Calculated properties

According to harmonic transition-state theory on RPBE//rev-vdW-DF2, the reaction COH* → OH* + C* on Ru(0001) precovered with 9.8 O per nm² (1.02 nm² cell) (remark: the barrier may be too high, as the path starts above the reactants' lowest state) has a log10 of the rate constant of the forward reaction in s⁻¹ at 200 °C of -11.4, a log10 of the rate constant of the forward reaction in s⁻¹ at 300 °C of -7.1, a log10 of the rate constant of the forward reaction in s⁻¹ at 400 °C of -4.1 and a log10 of the reverse rate constant in s⁻¹ at 300 °C, per site at unit coverages of 3.9.
According to harmonic transition-state theory on optB88-vdW//rev-vdW-DF2, CH$_2$C(O)CC(C)O* dissociation into CH$_2$C(C)O* and CCO* on Mo(110) (remark: the same calculation in rev-vdW-DF2 missed its lab check on barriers) has a log10 of the rate constant of the forward reaction in s⁻¹ at 200 °C of 7.6, a log10 of the rate constant of the forward reaction in s⁻¹ at 300 °C of 8.7, a log10 of the rate constant of the forward reaction in s⁻¹ at 400 °C of 9.5 and a log10 of the reverse rate constant in s⁻¹ at 300 °C, per site at unit coverages of 4.0.